DFT results

When BaSrCa2As2O (I4mm) is calculated with GGA-PBEsol, the B_0 is 53 GPa.

When CClN (I4mm) is calculated with HSE06+D3(BJ), the computed bandgap energy is 7.0 eV.